Calculated properties

PBEsol+SOC predicts that UCu2P2 in No. 164 (remark: doubtful: the run may have ended in a false, metastable or unconverged electronic or spin state) has a net magnetization of 0.00 μB/atom.